DFT results

Mn solute at the Ir Σ5(210)[001] STGB (fcc), substituting for Ir, 6.05 solute atoms per nm²
functional: GGA-PBEsol
magnetic moment of the Mn solute: 3.63 μ_B

Mn at the Σ11 (332)[1-10] symmetric tilt grain boundary in fcc Cu, substituting for Cu, 3.34 solute atoms per nm²
functional: GGA-PBEsol
magnetic moment of the Mn solute: 3.50 μ_B

Mn impurity in the Σ19 (116)[1-10] symmetric tilt boundary of bcc molybdenum, substituting for Mo, 1.63 solute atoms per nm²
functional: r²SCAN
remark: the functionals differ on the solute's moment
magnetic moment of the Mn solute: 2.13 μ_B

substitutional Mn on the Ru site at the Σ5(310)[001] symmetric tilt grain boundary of CsCl-type RuAl, 3.55 solute atoms per nm²
functional: LDA
magnetic moment of the Mn solute: 3.22 μ_B